First-principles data

crystal & symmetry & method & remark & bulk modulus [GPa] \\
\hline
Ga$_{4}$AsBi$_{3}$ & P-43m & HSE06 & - & 48 \\
LaAlCO & P6$_{3}$mc & PBEsol & - & 137 \\
Ti$_{3}$TaN & Pm-3m & PBEsol & - & 192 \\
Mg$_{4}$HgZnTe$_{6}$ & P3m1 & SevenNet-l3i5 (machine-learned potential) & - & 33 \\
Ba3Sr2CaF6 & C2/m & PBEsol & - & 38 \\
LaGaCO & R-3m & SevenNet-l3i5+D3(BJ) (machine-learned potential) & - & 134 \\
Zr6RhSn & Pm-3 & PET-OMat-S (machine-learned potential) & - & 105 \\
Mo$_{2}$PtNi & Pmm2 & PET-OMat-S (machine-learned potential) & - & 245 \\
MgCd$_{2}$Sn$_{2}$Se$_{5}$ & R3m & PET-OMat-S (machine-learned potential) & - & 54 \\
SrMgAu$_{2}$Ga$_{2}$ & P-3m1 & HSE06 & - & 65 \\
MgTiAuPd & F-43m & PET-MAD-S 1.6 (machine-learned potential) & - & 103 \\
In$_{4}$GaAl$_{3}$P$_{8}$ & I-4m2 & PET-MAD-S 1.6+D3(BJ) (machine-learned potential) & - & 74 \\
GdYMn$_{2}$Fe$_{2}$Si$_{4}$ & C222 & r2SCAN & doubtful & 105 \\
Li$_{2}$InRhO$_{4}$ & P2/m & SevenNet-0 (machine-learned potential) & - & 103 \\
AuSbO$_{4}$ & I-4 & MACE-MPA-0 (machine-learned potential) & doubtful: it relaxed to a cell whose proportions differ from the given one's by over 8% & 28 \\
Sr2ScSbO6 & C2/m & MACE-MPA-0 (machine-learned potential) & - & 143 \\
In$_{2}$Ga$_{2}$AlSb$_{5}$ & Imm2 & PET-OMAD-S (machine-learned potential) & - & 45 \\
CdHgZn$_{2}$Se$_{4}$ & P-42m & PET-OMat-S+D3(BJ) (machine-learned potential) & - & 55 \\
Hf$_{3}$Ge$_{3}$N$_{8}$ & R-3m & PBEsol & - & 214 \\
Ti$_{5}$In & P-62m & PBEsol & - & 119 \\
La$_{2}$PdTe & R-3m & HSE03 & - & 56 \\
TaMo$_{2}$Mn & Immm & MACE-MPA-0 (machine-learned potential) & - & 254 \\
BaSr$_{2}$Pd$_{6}$Sn$_{3}$ & C2/m & PET-MAD-S 1.6 (machine-learned potential) & - & 57 \\
YAgTe$_{2}$ & P-3m1 & PBEsol & - & 58 \\